Simulation summary

NiCuZnGa in P4mm by DFT (r2SCAN) => wavelength (dip in reflectance) 540 nm, reflectance (dip in reflectance) 42 %
Ag1 Au1 In2 Se4 in I4̄2m, #121 by r²SCAN+rVV10 => wavelength (dip in reflectance) 520 nm, reflectance (dip in reflectance) 24 %
Mg1 Zn23 Zr6 in Fm3̄m, #225 by DFT (r2SCAN) => wavelength (dip in reflectance) 490 nm, reflectance (dip in reflectance) 45 %
Ca2SnN in Cmcm by DFT (r2SCAN) => wavelength (dip in reflectance) 430 nm, reflectance (dip in reflectance) 37 %
Cs4 F12 Pb3 Tl1 in Im3̄m, #229 by DFT (r2SCAN) => wavelength (dip in reflectance) 730 nm, reflectance (dip in reflectance) 1 %
As1 Bi1 Hf1 Ti1 in P6̄m2, #187 by DFT (r2SCAN) => wavelength (dip in reflectance) 700 nm, reflectance (dip in reflectance) 45 %
Au1 Ge1 Zn1 in F4̄3m, #216 by DFT (r2SCAN) => wavelength (dip in reflectance) 570 nm, reflectance (dip in reflectance) 46 %
Ni1 P2 Sc6 in P6̄2m, #189 by DFT (r2SCAN) => wavelength (dip in reflectance) 560 nm, reflectance (dip in reflectance) 37 %
La4 Sn1 Te3 in I4/mmm, #139 by r²SCAN+rVV10 => wavelength (dip in reflectance) 390 nm, reflectance (dip in reflectance) 25 %
Cr1 Tc5 Ti4 in P4/mmm, #123 by DFT (r2SCAN) => wavelength (dip in reflectance) 560 nm, reflectance (dip in reflectance) 54 %
Rh5 Si1 Ti1 in P4/mmm, #123 by DFT (r2SCAN) => wavelength (dip in reflectance) 600 nm, reflectance (dip in reflectance) 53 %
Co1 Ga5 Ta1 in P4/mmm, #123 by DFT (r2SCAN) => wavelength (dip in reflectance) 400 nm, reflectance (dip in reflectance) 44 %
Al1 Si1 Sr2 in P2₁/m, #11 by DFT (r2SCAN) => wavelength (dip in reflectance) 540 nm, reflectance (dip in reflectance) 38 %
Bi1 Ge1 Mg2 in R3m, #160 by r²SCAN+rVV10 => wavelength (dip in reflectance) 710 nm, reflectance (dip in reflectance) 33 %
Ti4Ir5In in P4/mmm by DFT (r2SCAN) => wavelength (dip in reflectance) 670 nm, reflectance (dip in reflectance) 44 %
As3 Ge1 Ni4 Sr2 in P4̄m2, #115 by DFT (r2SCAN) => wavelength (dip in reflectance) 440 nm, reflectance (dip in reflectance) 24 %
As3 Ba2 Ni1 in Fmmm, #69 by r²SCAN+rVV10 => wavelength (dip in reflectance) 740 nm, reflectance (dip in reflectance) 39 %
B7 Co1 Sc3 in Cmcm, #63 by DFT (r2SCAN) => wavelength (dip in reflectance) 510 nm, reflectance (dip in reflectance) 41 %
N1 S3 Y4 in I4/mmm, #139 by DFT (r2SCAN) => wavelength (dip in reflectance) 420 nm, reflectance (dip in reflectance) 6 %
La3 N2 Se1 in P3̄m1, #164 by DFT (r2SCAN) => wavelength (dip in reflectance) 670 nm, reflectance (dip in reflectance) 9 %
Rh2CuAl4 in P4/mmm by DFT (r2SCAN) => wavelength (dip in reflectance) 450 nm, reflectance (dip in reflectance) 32 %
La1 Pd1 Pt1 Sb2 in P4/nmm, #129 by DFT (r2SCAN) => wavelength (dip in reflectance) 690 nm, reflectance (dip in reflectance) 46 %
Ga4 Ir3 Ru1 in I4/mmm, #139 by DFT (r2SCAN) => wavelength (dip in reflectance) 400 nm, reflectance (dip in reflectance) 40 %
P1 Rh6 Sc2 in Fm3̄m, #225 by DFT (r2SCAN) => wavelength (dip in reflectance) 460 nm, reflectance (dip in reflectance) 50 %
Co2 Fe1 Pt1 in I4̄m2, #119 by DFT (r2SCAN) => wavelength (dip in reflectance) 430 nm, reflectance (dip in reflectance) 59 %
La2 Rh3 Sn4 Zn1 in P4̄m2, #115 by DFT (r2SCAN) => wavelength (dip in reflectance) 410 nm, reflectance (dip in reflectance) 36 %
Ba2 Ge1 Zn3 in Fmmm, #69 by DFT (r2SCAN) => wavelength (dip in reflectance) 480 nm, reflectance (dip in reflectance) 36 %
Ba1 Ni1 P1 in Cmce, #64 by DFT (r2SCAN) => wavelength (dip in reflectance) 510 nm, reflectance (dip in reflectance) 32 %
Er4 Ge6 Ir7 in Im3̄m, #229 by DFT (r2SCAN) => wavelength (dip in reflectance) 400 nm, reflectance (dip in reflectance) 47 %
La4 Pd2 Ru1 in C2/m, #12 by DFT (r2SCAN) => wavelength (dip in reflectance) 430 nm, reflectance (dip in reflectance) 48 %
ZrTiTaNb in F-43m by DFT (r2SCAN) => wavelength (dip in reflectance) 520 nm, reflectance (dip in reflectance) 43 %
Co2 Rh1 Ti3 in P4/mmm, #123 by DFT (r2SCAN) => wavelength (dip in reflectance) 740 nm, reflectance (dip in reflectance) 44 %